| compound | symmetry | case | method | remark | binding energy E_b (positive values indicate an attractive interaction) [eV] |
|---|---|---|---|---|---|
| Cu | Fm3̄m | substitutional Ni-S pair (both on Cu sites), separated by 4.40 Å, their lattice sites by 4.37 Å, 2 host atoms adjacent to both, 108-site supercell | DFT-r2SCAN | this method missed its lab check on indium's pairs in Cu and Ag | 0.009 |